Computed values

According to r²SCAN-D4 on a saddle from the learned potential OrbMol-v2, the gas-phase ligand exchange RuCp2 + Al(CH3)3 → Ru(CH3)Cp + Al(CH3)2Cp (remark: not checked against measurements; DFT didn't confirm this saddle) has an electronic energy of the transition state for step 1 of 2 on the singlet pathway relative to the separated reactants of 131.9 kJ/mol.

According to PW6B95-D3(BJ) on a saddle from the learned potential OrbMol-v2, the gas-phase protolysis CoCp2 + HCl → CoCpCl + CpH (remark: not checked against measurements; DFT didn't confirm this saddle) has a transition-state electronic energy relative to the separated reactants (quartet path) of 43.5 kJ/mol.

According to PW6B95-D3(BJ) on a saddle from the learned potential OrbMol-v2, the gas-phase ligand exchange Rh(hfac)(CO)2 + Al(CH3)3 → Rh(CH3)(CO)2 + Al(hfac)(CH3)2 (hfac: hexafluoroacetylacetonate) (remark: not checked against measurements; DFT didn't confirm this saddle) has an electronic energy of the transition state for step 2 of 2 on the singlet pathway relative to the separated reactants of -81.4 kJ/mol.

According to PW6B95-D3(BJ) on a saddle from the learned potential OrbMol-v2, Ru(CO)₄ + H₂ → RuH₂(CO)₄ (gas phase, oxidative addition) (remark: not checked against measurements; DFT didn't confirm this saddle) has an electronic energy of the transition state for step 1 of 2 on the singlet pathway relative to the separated reactants of -8.3 kJ/mol and an electronic energy of the transition state for step 2 of 2 on the singlet pathway relative to the separated reactants of -41.9 kJ/mol.

According to ωB97M-V on a saddle from the learned potential OrbMol-v2, the gas-phase protolysis MoH2Cp2 + N2H4 → MoH(NH2NH)Cp2 + H2 (remark: not checked against measurements; DFT didn't confirm this saddle) has an electronic energy of the transition state for step 2 of 2 on the singlet pathway relative to the separated reactants of 221.0 kJ/mol.

According to PBE0-D3(BJ) on a saddle from the learned potential OrbMol-v2, the gas-phase silylation RuCl4 + SiH4 → Ru(SiH3)Cl3 + HCl (remark: not checked against measurements; DFT didn't confirm this saddle; a ground state's spin is unsure) has a saddle-point electronic energy on the singlet PES relative to the reactant asymptote of 72.4 kJ/mol and a transition-state electronic energy relative to the separated reactants (triplet path) of -6.4 kJ/mol.

At the PBE0-D3(BJ) on a saddle from the learned potential OrbMol-v2 level, the gas-phase oxidative addition IrCp(CO) + Si2H6 → Ir(SiH3)2Cp(CO) (remark: not checked against measurements; DFT didn't confirm this saddle; strong spin-orbit coupling is left out) shows a transition-state electronic energy relative to the separated reactants (triplet path) of -24.3 kJ/mol.

At the r²SCAN-D4 on a saddle from the learned potential OrbMol-v2 level, the gas-phase silylation TaBr5 + Si2H6 → Ta(SiH3)Br4 + SiH3Br (remark: not checked against measurements; DFT didn't confirm this saddle) shows a saddle-point electronic energy on the singlet PES relative to the reactant asymptote of 116.7 kJ/mol.

At the PW6B95-D3(BJ) on a saddle from the learned potential OrbMol-v2 level, the gas-phase protolysis Ru(C2H5)Cp(CO)2 + HCl → RuCpCl(CO)2 + C2H6 (remark: not checked against measurements; DFT didn't confirm this saddle) shows an electronic energy of the transition state for step 2 of 2 on the singlet pathway relative to the separated reactants of 46.2 kJ/mol.

At the r²SCAN-D4 on a saddle from the learned potential OrbMol-v2 level, CuCl + H₂O → CuH(OH)Cl (gas phase, oxidative addition) (remark: not checked against measurements; DFT didn't confirm this saddle) shows a saddle-point electronic energy on the singlet PES relative to the reactant asymptote of 46.3 kJ/mol.

At the PW6B95-D3(BJ) on a saddle from the learned potential OrbMol-v2 level, the gas-phase protolysis ScCp3 + HCl → ScCp2Cl + CpH (remark: not checked against measurements; DFT didn't confirm this saddle) shows a saddle-point electronic energy on the singlet PES relative to the reactant asymptote of 0.5 kJ/mol.

According to r²SCAN-D4 on a saddle from the learned potential OrbMol-v2, RuCl₂(CO)₂ + H₂ → RuH₂Cl₂(CO)₂ (gas phase, oxidative addition) (remark: not checked against measurements; DFT didn't confirm this saddle) has an electronic energy of the transition state for step 2 of 2 on the singlet pathway relative to the separated reactants of 11.8 kJ/mol.

At the PW6B95-D3(BJ) on a saddle from the learned potential OrbMol-v2 level, the gas-phase ligand-exchange reaction MoOCl₄ + BH₃ → MoH(O)Cl₃ + BH₂Cl (remark: not checked against measurements; DFT didn't confirm this saddle) shows an electronic energy of the transition state for step 2 of 2 on the singlet pathway relative to the separated reactants of -66.7 kJ/mol.

According to PBE0-D3(BJ) on a saddle from the learned potential OrbMol-v2, the formation of Zr(SiClF₂)Cl₃ from ZrCl₄ and SiF₂ via gas-phase insertion (remark: not checked against measurements; DFT didn't confirm this saddle) has an electronic energy of the transition state for step 2 of 2 on the singlet pathway relative to the separated reactants of -46.5 kJ/mol.

According to ωB97M-V on a saddle from the learned potential OrbMol-v2, the homogeneous gas-phase silylation step NbCl₅ + Si₂H₆ → Nb(SiH₃)Cl₄ + SiH₃Cl (remark: not checked against measurements; DFT didn't confirm this saddle) has a saddle-point electronic energy on the singlet PES relative to the reactant asymptote of 116.8 kJ/mol.

At the PW6B95-D3(BJ) on a saddle from the learned potential OrbMol-v2 level, the gas-phase ligand exchange Ir(C2H4)2Cp + Al(CH3)3 → Ir(C2H4)2(CH3) + Al(CH3)2Cp (remark: not checked against measurements; DFT didn't confirm this saddle) shows an electronic energy of the transition state for step 1 of 2 on the singlet pathway relative to the separated reactants of 125.9 kJ/mol.

At the PBE0-D3(BJ) on a saddle from the learned potential OrbMol-v2 level, the gas-phase ligand-exchange reaction RhCl₃ + Si₂H₆ → RhHCl₂ + SiH₃SiH₂Cl (remark: not checked against measurements; DFT didn't confirm this saddle; a ground state's spin is unsure) shows a saddle-point electronic energy on the singlet PES relative to the reactant asymptote of -145.3 kJ/mol.

At the r²SCAN-D4 on a saddle from the learned potential OrbMol-v2 level, the bimolecular gas-phase addition step NH₃ + MoO₂Br₂ → Mo(NH₂O)(OH)Br₂ (remark: not checked against measurements; DFT didn't confirm this saddle) shows a saddle-point electronic energy on the singlet PES relative to the reactant asymptote of 331.8 kJ/mol.

At the PW6B95-D3(BJ) on a saddle from the learned potential OrbMol-v2 level, the bimolecular gas-phase abstraction step H + NbI₅ → NbI₄ + HI (remark: not checked against measurements; DFT didn't confirm this saddle) shows a TS electronic energy relative to isolated reactants (doublet surface) of 5.2 kJ/mol.

At the PBE0-D3(BJ) on a saddle from the learned potential OrbMol-v2 level, the gas-phase proton-transfer reaction TaI₅ + HCOOH → Ta(HCOO)I₄ + HI (remark: not checked against measurements; DFT didn't confirm this saddle) shows a saddle-point electronic energy on the singlet PES relative to the reactant asymptote of -5.8 kJ/mol.

According to ωB97M-V on a saddle from the learned potential OrbMol-v2, the gas-phase ligand-exchange reaction In(CH₃)₃ + Zn(C₂H₅)₂ → In(C₂H₅)(CH₃)₂ + Zn(C₂H₅)(CH₃) (remark: not checked against measurements; DFT didn't confirm this saddle) has a saddle-point electronic energy on the singlet PES relative to the reactant asymptote of -21.8 kJ/mol.

At the PBE0-D3(BJ) on a saddle from the learned potential OrbMol-v2 level, Ir(CH₂CHCH₂)(CO)₂ + H₂ → IrH₂(CH₂CHCH₂)(CO)₂ (gas phase, oxidative addition) (remark: not checked against measurements; DFT didn't confirm this saddle) shows an electronic energy of the transition state for step 2 of 2 on the singlet pathway relative to the separated reactants of 15.8 kJ/mol.

According to ωB97M-V on a saddle from the learned potential OrbMol-v2, the gas-phase ligand exchange MoO2I2 + BH3 → MoH(O)2I + BH2I (remark: not checked against measurements; DFT didn't confirm this saddle) has an electronic energy of the transition state for step 2 of 2 on the singlet pathway relative to the separated reactants of -13.7 kJ/mol.

At the PBE0-D3(BJ) on a saddle from the learned potential OrbMol-v2 level, the gas-phase ligand-exchange reaction Ga(CH₃)₃ + Zn(C₂H₅)₂ → Ga(C₂H₅)(CH₃)₂ + Zn(C₂H₅)(CH₃) (remark: not checked against measurements; DFT didn't confirm this saddle) shows a saddle-point electronic energy on the singlet PES relative to the reactant asymptote of -25.8 kJ/mol.